Computed values

According to GGA-PBEsol, Li2O8IBr [I-4m2] has a mean electron effective mass of 0.83 m_e.
According to PET-OMat-S (machine-learned potential), Mo3Pt5 [Pmm2] has a volume of 15.5 Å³/atom.